Simulation summary

With RPBE, we obtain for B2 KCl (space group Pm-3m) an isotropic aggregate VP of 3.260 km/s, a transverse acoustic velocity vT in polycrystalline form of 1.589 km/s and a Debye temperature ΘD from the average sound velocity of 169.6 K. In experiments on KCl (Fm-3m), the Debye temperature is 230 K (low-temperature value). In experiments on KCl (rock salt, Fm-3m), the longitudinal speed of sound is 3.946 km/s (298 K, Hill average from single-crystal elastic constants, ultrasonic pulse). In experiments on KCl (sylvite, Fm-3m), the transverse speed of sound is 2.18 km/s (isotropic polycrystalline average).

Calculations on CaH2 (space group Fm-3m) with PBE yield an isotropic aggregate VP of 7.050 km/s, a transverse acoustic velocity vT in polycrystalline form of 4.314 km/s and a Debye temperature ΘD from the average sound velocity of 595.9 K.

With rSCAN, we obtain for SnGeSi4 (space group I-4m2) (1 + 1 superlattice) an isotropic aggregate VP of 6.481 km/s, a transverse acoustic velocity vT in polycrystalline form of 3.892 km/s and a Debye temperature ΘD from the average sound velocity of 452.3 K.